First-principles data

HSE12 gives a freestanding sheet of BrIO₂Y₂ (P4mm) (1 layer thick) a theoretical smallest direct gap of 5.280 eV and a harmonic average of the effective mass of holes over crystal directions of 0.454 mₑ.

DFT (LDA) predicts that the AlCoRu(001) surface (Cmcm) (4.2 Å slab) (remark: doubtful: it includes the strain energy of another functional's geometry) has a specific surface energy of 2.36 J m-2.

DFT-HSE06 gives BiO₆Sr₃ (R-3) a N(E) within ~0.4 eV of E_F of 0.804 states/eV per atom.

PET-OMat-S (machine-learned potential) gives the InS₂Sc(11-20) surface (P6₃/mmc) (5.5 Å slab) a specific surface energy of 0.56 J m-2.

DFT-HSE06 gives a neutral Pt vacancy (next to 12 Pt) in MoPt7 (I4/mmm) (40-atom cell, Pt-rich) (remark: doubtful: it includes the strain energy of another functional's geometry) a defect formation energy of 1.34 eV.

PBEsol+DMFT predicts that Co₂PdSi₂ (P4/mbm) has a theoretical bandgap energy of 0.00 eV.

rev-vdW-DF2 gives the AlW(001) surface (P4/nmm) (11.6 Å slab) an E_vac − E_F of 3.82 eV.

MACE-MPA-0 (machine-learned potential) gives Al₂SSi (I-42d) an elastic stiffness c44 of 33.86 GPa, a polycrystalline Poisson's ratio ν (Hill average) of 0.353, a polycrystalline longitudinal elastic wave velocity v_l of 7.154 km s⁻¹, a polycrystalline shear wave velocity of 3.410 km s⁻¹ and a θ_D from the mean sound velocity of 409.1 K.

DFT-HSE06 predicts that N_O (site 1 of 7) in O₇TaY₃ (P-1) (1 out of 28) has a unit-cell parameter a of 6.312 Å, a b-axis lattice constant of 6.453 Å, a unit cell dimension c of 7.535 Å, an avg. dopant–NN distance of 2.066 Å and a volumetric strain based on volume per atom of 0.229 %.

DFT-r2SCAN gives the InOSc(10-11) surface (R-3m) (11.8 Å slab) a specific surface energy of 0.82 J m-2.

rMS-RPBEl predicts that Zn_Mg (next to 1 Al, 4 Cu and 8 Mg) in AlCuMg₂ (P4mm) (1 out of 16) (remark: doubtful: it includes the strain energy of another functional's geometry) has a ΔE_sub of 0.04 eV.

HSE12 gives Ag2Zn8Ga (C2/m) a theoretical bandgap energy of 0.00 eV.

DFT-HSE06 gives Se_Br in Br₆Cs₂TiTl (I4/mmm) (1 out of 18) a ΔE_sub of 1.39 eV.

DFT-PBEsol predicts that the (010) surface of NaO3 (Imm2) (8.1 Å film) has an E_vac − E_F of 5.38 eV.

DFT-r2SCAN predicts that the Rh₂TaZn(100) surface (I4/mmm) (4.1 Å slab) has an E_vac − E_F of 4.68 eV.

DFT-PBEsol gives CoLaNiP₂ (I-4m2) an elastic stiffness c13 of 106.8 GPa, an elastic stiffness c33 of 104.9 GPa, an elastic stiffness c44 of 72.51 GPa, a largest local spin magnetic moment μ_spin of 0.669 μB, a polycrystalline Poisson's ratio ν (Hill average) of 0.325 and a polycrystalline longitudinal elastic wave velocity v_l of 5.085 km s⁻¹.

DFT-PBEsol gives a neutral Ni vacancy in ZrNiCuAl (P-3m1) (32-atom cell, from the pure elements) a defect formation energy of 1.95 eV.

DFT-HSE06 predicts that Al substituting for Si (4-fold site) in ThRuSi3 (I4mm) (1 in 15) has a N(E) within ~0.4 eV of E_F of 0.277 states/eV per atom.

DFT-PBEsol predicts that Ca₄O₅S₃Sn₂ (Pm) (remark: doubtful: the cell and its end members may not have kept one structure) has an enthalpy of mixing ΔH_mix from the Pbam end members Ca₂SnO₄ and Ca₂SnS₄ of 114.4 meV atom⁻¹.

DFT-HSE06 gives AlGa₃Ge₄Mn₄ (I4mm) (remark: doubtful) an atomic volume of 17.1 Å³/atom.

DFT-r2SCAN gives the Ga₅NiSc₆(010) surface (Cmmm) (6.9 Å slab) a N(E) within ~0.2 eV of E_F of 0.769 states/eV per atom.

PET-MAD-S 1.6 (machine-learned potential) predicts that Ga_Zn (7-fold site) in Ge₃La₂Zn₆ (P-62m) (1 out of 18) has a ΔE_sub of 0.22 eV.

BEEF-vdW gives AuCoSn₄ (P4/mmm) a N(E) within ~0.2 eV of E_F of 0.487 states/eV per atom.

r2SCAN+SOC gives Ag substituting for Cu (4-fold site) in Y2Cu3GaGe4 (C222) (1 in 9) a N(E) within ~0.4 eV of E_F of 0.206 states/eV per atom.